DFT results

Calculations on an In atom (bonded to 5 O; 3.98 Å from the defect) at an O vacancy holding one H (charge -1; as H on metal; the missing O was bonded to 2 Ga and 1 Zn; nearest metals Zn at 1.5 Å, Ga at 1.7 Å, Ga at 2.1 Å, In at 3.3 Å and In at 3.8 Å) in low-density amorphous structure of InGaZnO4 at 5.24 grams per cubic centimetre with LAK on r2SCAN geometries (remark: such values missed their lab check, which had only other elements; a learned potential made the glass; metals trap two of the electrons, and in HSE06 such forms are almost never as stable as charge +1) yield a ¹¹⁵In NMR quadrupolar coupling parameter C_Q of -248 MHz.